{"formula": "t-phase HfO2 (space group P42/nmc) with 6.25 cation% Ca and 12.5 cation% Nb", "case": "stress-free, Hf26Nb4Ca2O64 SQS supercell, one configuration", "xc": "LDA", "remark": "the same calculation in r2SCAN+rVV10 missed its lab check; the tetragonal cell is distorted, and is tetragonal only on average", "E − E_Pca2_1 [meV per formula unit]": 37.4}
{"formula": "antipolar orthorhombic ZrO2 (space group Pbca) in which vanadium substitutes for 6.25% of the cations and nitrogen for 3.12% of the anions", "case": "stress-free, Zr30V2O62N2 SQS supercell, one configuration", "xc": "PBEsol", "remark": "not checked against measurements", "E − E_Pca2_1 [meV per formula unit]": -0.8}
{"formula": "antipolar orthorhombic (Pbca) ZrO2 with Se on 6.25% of the anion sites", "case": "Zr32O60Se4 supercell, zero stress", "xc": "r²SCAN+rVV10", "remark": "not checked against measurements", "E − E_Pca2_1 [meV per formula unit]": 0.2}
{"formula": "t-phase ZrO2 (space group P42/nmc) with 3.12 cation% Ca and 3.12 cation% W", "case": "stress-free, Zr30CaWO64 SQS supercell, one configuration", "xc": "r²SCAN+rVV10", "remark": "this method missed its lab check", "E − E_Pca2_1 [meV per formula unit]": 12.0}
{"formula": "antipolar orthorhombic Hf0.5Zr0.5O2 (space group Pbca) in which lanthanum substitutes for 6.25% of the cations and chlorine for 3.12% of the anions", "case": "stress-free, Hf15Zr15La2O62Cl2 SQS supercell, one configuration", "xc": "r²SCAN+rVV10", "remark": "not checked against measurements", "E − E_Pca2_1 [meV per formula unit]": -18.4}
{"formula": "Al,P co-doped antipolar orthorhombic Pbca Hf0.5Zr0.5O2 with 3.12% Al and 3.12% P on the cation sites", "case": "stress-free, Hf15Zr15AlPO64 SQS supercell, one configuration", "xc": "r2SCAN", "remark": "not checked against measurements", "E − E_Pca2_1 [meV per formula unit]": 6.3}
{"formula": "La,P co-doped antipolar orthorhombic Pbca HfO2 with 3.12% La and 3.12% P on the cation sites", "case": "stress-free, Hf30LaPO64 SQS supercell, one configuration", "xc": "r2SCAN", "remark": "not checked against measurements", "E − E_Pca2_1 [meV per formula unit]": 6.5}
{"formula": "tetragonal P42/nmc phase of ZrO2 with 12.5% of its cations replaced by Al, one adjacent cation plane after another along the c axis of the polar phase, and 3.12% of its O atoms removed for charge neutrality", "case": "Zr28Al4O62 supercell, zero stress", "xc": "r2SCAN", "remark": "the same calculation in r2SCAN+rVV10 missed its lab check; the polar phase is strongly distorted; the tetragonal cell has distorted in this method", "E − E_Pca2_1 [meV per formula unit]": -17.4}
{"formula": "silicon and tin co-doped o-HfO2 (Pbcn), dopant contents 3.12% Si and 3.12% Sn of cation sites", "case": "stress-free, Hf30SiSnO64 SQS supercell, one configuration", "xc": "HSE06 on r²SCAN+rVV10 geometries", "remark": "not checked against measurements", "E − E_Pca2_1 [meV per formula unit]": -28.2}
{"formula": "Ba,Ta co-doped antipolar orthorhombic Pbca HfO2 with 3.12% Ba and 6.25% Ta on the cation sites", "case": "stress-free, Hf29Ta2BaO64 SQS supercell, one configuration", "xc": "r²SCAN+rVV10", "remark": "not checked against measurements", "E − E_Pca2_1 [meV per formula unit]": -20.4}
{"formula": "antipolar orthorhombic (Pbca) HfO2 with Al on 3.12% of the cation sites and H on 1.56% of the anion sites", "case": "stress-free, one quasi-random Hf31AlO63H cell", "xc": "r2SCAN", "remark": "not checked against measurements", "E − E_Pca2_1 [meV per formula unit]": -7.1}
{"formula": "Hf0.5Zr0.5O2 + 6.25 at.% Tb (cation basis), orthorhombic Pbca, antipolar, with 1.56% of O sites empty to balance the dopant charge", "case": "stress-free, Hf15Zr15Tb2O63 SQS supercell, one configuration", "xc": "PBEsol", "remark": "not checked against measurements", "E − E_Pca2_1 [meV per formula unit]": -9.8}
{"formula": "Hf0.5Zr0.5O2 with the monoclinic P21/c structure and dual cation substitution by Y (6.25%) and P (6.25%)", "case": "stress-free, Hf14Zr14Y2P2O64 SQS supercell, one configuration", "xc": "LDA", "remark": "not checked against measurements", "E − E_Pca2_1 [meV per formula unit]": -40.4}
{"formula": "monoclinic (P21/c) Hf0.75Zr0.25O2 with Mg on 3.12% of the cation sites and compensating vacancies on 1.56% of the O sites", "case": "stress-free, one quasi-random Hf23Zr8MgO63 cell", "xc": "LDA", "remark": "not checked against measurements", "E − E_Pca2_1 [meV per formula unit]": -44.8}
{"formula": "monoclinic (P21/c) HfO2 with Y on 12.5% of the cation sites and compensating vacancies on 3.12% of the O sites, with the dopants filling adjacent cation planes in turn, normal to the polar phase's c axis", "case": "stress-free, Hf28Y4O62 cell", "xc": "HSE06 on r²SCAN+rVV10 geometries", "remark": "not checked against measurements; a more distorted form of the stress-free polar phase is lower", "E − E_Pca2_1 [meV per formula unit]": -44.9}
{"formula": "monoclinic P21/c ZrO2 with 3.12% Mg substitution on the cation sublattice and, on the O sublattice, 1.56% charge-compensating plus 3.12% uncompensated vacancies", "case": "stress-free, Zr31MgO61 SQS supercell, one configuration", "xc": "HSE06 on r²SCAN+rVV10 geometries", "remark": "not checked against measurements", "E − E_Pca2_1 [meV per formula unit]": -53.9}
{"formula": "Si,Ce co-doped antipolar orthorhombic Pbca Hf0.5Zr0.5O2 with 3.12% Si and 3.12% Ce on the cation sites", "case": "stress-free, Hf15Zr15SiCeO64 SQS supercell, one configuration", "xc": "r2SCAN", "remark": "not checked against measurements", "E − E_Pca2_1 [meV per formula unit]": 7.9}
{"formula": "t-phase Hf0.5Zr0.5O2 (space group P42/nmc) with 6.25 cation% Ba and 6.25 cation% W", "case": "stress-free, Hf14Zr14Ba2W2O64 SQS supercell, one configuration", "xc": "LDA", "remark": "the same calculation in r2SCAN+rVV10 missed its lab check; the tetragonal cell is distorted, and is tetragonal only on average", "E − E_Pca2_1 [meV per formula unit]": -20.0}
{"formula": "tetragonal (P42/nmc) HfO2 with Gd on 12.5% of the cation sites and F on 6.25% of the anion sites", "case": "stress-free, one quasi-random Hf28Gd4O60F4 cell", "xc": "PBEsol", "remark": "the same calculation in r2SCAN+rVV10 missed its lab check; the tetragonal cell is distorted, and is tetragonal only on average", "E − E_Pca2_1 [meV per formula unit]": 29.1}
{"formula": "Sr-substituted m-phase Hf0.75Zr0.25O2 (P21/c) with a Sr cation fraction of 3.12% and a compensating O-vacancy fraction of 1.56%", "case": "stress-free, Hf23Zr8SrO63 SQS supercell, one configuration", "xc": "HSE06 on r²SCAN+rVV10 geometries", "remark": "not checked against measurements", "E − E_Pca2_1 [meV per formula unit]": -53.7}
{"formula": "magnesium and tantalum co-doped o-HfO2 (Pbcn), dopant contents 3.12% Mg and 6.25% Ta of cation sites", "case": "stress-free, Hf29Ta2MgO64 SQS supercell, one configuration", "xc": "r²SCAN+rVV10", "remark": "not checked against measurements", "E − E_Pca2_1 [meV per formula unit]": 51.8}
{"formula": "Hf0.5Zr0.5O2 + 6.25 at.% Pr (cation basis), orthorhombic Pbca, antipolar, with 1.56% of O sites empty to balance the dopant charge", "case": "stress-free, Hf15Zr15Pr2O63 SQS supercell, one configuration", "xc": "r²SCAN+rVV10", "remark": "not checked against measurements", "E − E_Pca2_1 [meV per formula unit]": -10.6}
{"formula": "ZrO2 with the monoclinic P21/c structure and dual cation substitution by Si (3.12%) and Ce (3.12%)", "case": "stress-free, Zr30SiCeO64 SQS supercell, one configuration", "xc": "r²SCAN+rVV10", "remark": "not checked against measurements", "E − E_Pca2_1 [meV per formula unit]": -28.9}
{"formula": "Sc,V co-doped antipolar orthorhombic Pbca ZrO2 with 3.12% Sc and 3.12% V on the cation sites", "case": "stress-free, Zr30ScVO64 SQS supercell, one configuration", "xc": "LDA", "remark": "not checked against measurements", "E − E_Pca2_1 [meV per formula unit]": -9.3}